When W2MnSe2S4 in No. 7 is calculated with r2SCAN+rVV10, the ∂Eg/∂p is -1.5 meV/GPa, the computed bandgap volume deformation potential αV is 0.06 eV, the computed change in the smallest direct energy gap per unit volumetric strain is 0.25 eV, the volume dependence of the magnetic moment, ∂ln m/∂ln V is 0.39 and the bulk modulus is 36.9 GPa.
When CuSb(PO4)2 in P21/m is calculated with r2SCAN meta-GGA, the ∂Eg/∂p is 1.6 meV/GPa, the computed bandgap volume deformation potential αV is -0.06 eV, the computed change in the smallest direct energy gap per unit volumetric strain is 0.24 eV, the volume dependence of the magnetic moment, ∂ln m/∂ln V is -0.42 and the bulk modulus is 35.5 GPa.